Simulation summary

[DFT-r2SCAN] ReMn3C in #123: density = 9.46 g/cm³, energy above competing phases = 29 meV/atom, cohesive energy = 5.01 eV/atom, states at Fermi level = 0.39 per eV per atom
[DFT-r2SCAN] ThHfTa2C4 in #166, spin polarization neglected: density = 13.16 g/cm³, cohesive energy = 8.04 eV/atom, states at Fermi level = 0.227 per eV per atom
[DFT-r2SCAN] SrCa2SnS4 in #8: density = 3.46 g/cm³, energy above competing phases = 30 meV/atom, cohesive energy = 4.57 eV/atom
[r2SCAN+rVV10] Lu2O2Se (lutetium oxyselenide) in #164: density = 9.55 g/cm³, energy above competing phases = -84 meV/atom, cohesive energy = 6.92 eV/atom
[r2SCAN+U] Hg2FeWO6 in #12: density = 6.72 g/cm³, energy above competing phases = 157 meV/atom
[DFT-r2SCAN] Ca3Pt4Ga4 in #217: density = 8.58 g/cm³, energy above competing phases = 51 meV/atom, states at Fermi level = 0.27 per eV per atom
[DFT-r2SCAN] CeNb5Ru4 in #83: density = 9.89 g/cm³, energy above competing phases = 97 meV/atom, cohesive energy = 6.36 eV/atom, states at Fermi level = 0.63 per eV per atom
[DFT-r2SCAN] ThPtPb in #216: density = 13.04 g/cm³, energy above competing phases = -72 meV/atom, cohesive energy = 5.83 eV/atom
[r2SCAN+rVV10] Li7Sn3Te3I7 in P4/mmm: density = 4.80 g/cm³, energy above competing phases = 29 meV/atom, cohesive energy = 2.98 eV/atom
[DFT-r2SCAN] Np3Ni20B6 in #225: density = 10.44 g/cm³, energy above competing phases = 33 meV/atom, cohesive energy = 5.23 eV/atom, states at Fermi level = 0.54 per eV per atom
[DFT-r2SCAN] Ba2PtH6 in #64: density = 6.07 g/cm³, energy above competing phases = -21 meV/atom, cohesive energy = 3.31 eV/atom
[r2SCAN+rVV10] PbSnSe2 in R3m: density = 6.52 g/cm³, energy above competing phases = 160 meV/atom, cohesive energy = 3.41 eV/atom